Simulation summary

At the PET-OMat-S (machine-learned potential) level, Mg₂PbHg₄Se₇ (space group #160) shows a volume of 30.9 Å³/atom.

At the HSE level, NaBaLaBr₆ (space group #143) (-1% biaxial strain in the (0001) plane) shows a calculated smallest direct gap of 5.225 eV, an energy relative to the unstrained cell of 0.742 meV/atom and a mean in-plane stress, positive in tension of -0.383 GPa.